Calculated properties

Q: What does GGA-PBE give for Sc₂InGa₂N₅ (scandium indium gallium nitride) [R3̄m] (+1.5% biaxial strain in the (0001) plane)?
A: The a-axis length is 3.210 Å, the lattice constant c is 38.14 Å, the mass density is 6.062 g/cc, the average nearest-neighbor distance ⟨d_NN⟩ is 2.228 Å, the shortest In–X distance (X in the first shell) is 2.337 Å and the maximum distance from In to its first-shell neighbors is 2.337 Å.